r²SCAN+rVV10 gives InMe3 adsorbed on bare θ-TaN(0001), ending in Ta (associative (non-dissociative) adsorption at 1.12 nm⁻²) (remark: this method missed its lab check; the surface is metastable, as it has a lower form; at best metastable, as a reacted form is lower in r2SCAN+rVV10) an adsorption energy, negative when adsorption is favourable of -0.59 eV.
ωB97M-V//r²SCAN+rVV10 predicts that ethanethiol (EtSH) on the bare (101̄0) facet of GaN (associative (non-dissociative) adsorption at 1.01 nm⁻²) (remark: not checked against measurements; at best metastable, as a reacted form is lower in r2SCAN+rVV10) has an adsorption energy, negative when adsorption is favourable of -1.28 eV.
RPBE-D3//r²SCAN+rVV10 predicts that amorphous SiO₂ with 2.1 OSiMe3 and 2.1 OH per nm², with adsorbed AlCl₃ (associative (non-dissociative) adsorption at 0.69 nm⁻²) (remark: not checked against measurements; distant slab atoms move, so it may depend on the cell's size; one small patch, and a learned potential made the glass; counts from the monomer, though the vapour can be largely dimers; the surface is metastable, as it has a lower form) has an adsorption energy, negative when adsorption is favourable of -1.29 eV.
ωB97M-V//r²SCAN+rVV10 predicts that SiH2 adsorbed on β-Si3N4(0001) with 6.0 NH2 and 6.0 NH per nm² (coverage 0.67 per nm², intact) (remark: not checked against measurements) has an adsorption energy, negative when adsorption is favourable of -1.70 eV.
r²SCAN+rVV10 predicts that SO₂/Ge(100)-p(2×2), clean surface with buckled dimers (associative (non-dissociative) adsorption at 0.78 nm⁻²) (remark: this method missed its lab check) has an adsorption energy, negative when adsorption is favourable of -1.46 eV.
HSE06-D3//r²SCAN+rVV10 gives SiMe2Cl2 adsorbed on fluorinated monoclinic HfO2(-111), with 18.3 F per nm² (coverage 0.76 per nm², intact) (remark: not checked against measurements; the surface is metastable, as it has a lower form) an adsorption energy, negative when adsorption is favourable of -0.68 eV.
RPBE//rev-vdW-DF2 predicts that adsorbed CH₂CHCHCH₂ on Ru(101̄5) (remark: the same calculation in rev-vdW-DF2 missed its lab check) has a surface binding energy of the adsorbate, Eb (negative if bound) of -2.03 eV and a ΔE_form (ref. CH₄(g) and H₂(g)) of 3.04 eV.
r²SCAN+rVV10 gives RuCp2 adsorbed on bare MgO(100) (coverage 0.71 per nm², intact) (remark: not checked against measurements) an adsorption energy, negative when adsorption is favourable of -0.58 eV.
RPBE-D3//r²SCAN+rVV10 gives AlMe2Cl adsorbed on bare 4H-SiC(11-20) (coverage 0.93 per nm², intact) (remark: the same calculation in r2SCAN+rVV10 missed its lab check; counts from the monomer, though the vapour can be largely dimers) an adsorption energy, negative when adsorption is favourable of -3.02 eV.
rev-vdW-DF2 predicts that Ru(dmbd)(CO)3 adsorbed on Ru/Si-terminated CsCl-type RuSi(110) precovered with 1.2 dmbd per nm² (1.7 nm² cell, dmbd: 2,3-dimethylbutadiene) (remark: this method missed its lab check on clean surfaces) has a surface binding energy of the adsorbate, Eb (negative if bound) of -0.75 eV and a weakening of adsorption relative to the clean surface (positive if weaker) of 0.05 eV.
rev-vdW-DF2 predicts that imidazole adsorbed on TiN(111), with a full layer of O in the places of the next N (coverage 1.08 per nm², intact) (remark: not checked against measurements; an idealized termination; a bond of the surface opens) has an adsorption energy, negative when adsorption is favourable of -0.84 eV.
RPBE-D3//r²SCAN+rVV10 gives GaMe2(OiPr) adsorbed on hydroxylated α-Al2O3(0001), with 15.3 bridging OH per nm² (associative (non-dissociative) adsorption at 0.73 nm⁻²) (remark: not checked against measurements; counts from the monomer, though the vapour can be largely dimers) an adsorption energy, negative when adsorption is favourable of -1.55 eV.
HSE06-D3//r²SCAN+rVV10 predicts that atomic O adsorbed on bare InP(110) (coverage 0.68 per nm²) (remark: the same calculation in r2SCAN+rVV10 missed its lab check) has an adsorption energy, negative when adsorption is favourable of -4.32 eV and an adsorption energy using one-half the total energy of free O₂ as the zero of -1.61 eV.
ωB97M-V//r²SCAN+rVV10 predicts that SiH3(NMe2) adsorbed on hydroxylated rutile SnO2(110), with 4.7 terminal OH and 4.7 bridging OH per nm² (associative (non-dissociative) adsorption at 0.78 nm⁻²) (remark: not checked against measurements; depends on the slab's thickness) has an adsorption energy, negative when adsorption is favourable of -0.66 eV.
RPBE//rev-vdW-DF2 gives Ni(Me-amd)2 adsorbed on Al/Ni-terminated NiAl(110) (Me-amd: N,N'-dimethylacetamidinate) (remark: the same calculation in rev-vdW-DF2 missed its lab check) a surface binding energy of the adsorbate, Eb (negative if bound) of -0.98 eV and a formation energy relative to Ni(s), CH₄(g), NH₃(g) and H₂(g) of 11.12 eV.
r²SCAN+rVV10 predicts that aniline inhibitor adsorbed on uncovered Co(0001) (associative (non-dissociative) adsorption at 1.19 nm⁻²) (remark: this method missed its lab check) has an adsorption energy, negative when adsorption is favourable of -2.08 eV.